Computed values

the Σ51 (117)[1-10] symmetric tilt grain boundary in CsCl-type RhAl was studied in r2SCAN meta-GGA, where its shortest Al-Al distance equals 2.60 Å, its shortest Al-Rh distance equals 2.42 Å and its shortest Rh-Rh distance equals 2.69 Å.